formula & system & functional & remark & result \\
\hline
clean Si(001)-2×1 (4-dimer supercell) & reaction GeH4(g) → GeH3* + H* (dissociative adsorption) at the two atoms of one dimer (bare Si and bare Si), cell cross-section 1.18 nm² parallel to the surface & transition-state theory on HSE06-D3(BJ)//r²SCAN+rVV10 & r2SCAN+rVV10 missed its lab check on barriers & base-10 logarithm of the rate constant (s⁻¹) at 800 °C, with the adsorbed state as the initial state 10.5; base-10 logarithm of the rate constant (s⁻¹) at 1000 °C, with the adsorbed state as the initial state 10.8 \\
hydroxylated monoclinic HfO2(001), with 7.6 bridging OH per nm² & reaction O-Hf(C5H5)(NMe2)2* + H2O → O-Hf(C5H5)(NMe2)(OH)* + HNMe2 (co-reactant's ligand exchange; following O-H* + HfCp(NMe2)3 → O-Hf(C5H5)(NMe2)2* + HNMe2; the grafted Hf is bonded to two O and one OH of the surface), 1.06 nm² cell & transition-state theory on ωB97M-V//r²SCAN+rVV10 & r2SCAN+rVV10 missed its lab check on barriers; a higher saddle may lie on the way; the barrier may be largely the molecule's release from another site & base-10 logarithm of the rate constant (s⁻¹) at 400 °C, with the adsorbed state as the initial state 6.1 \\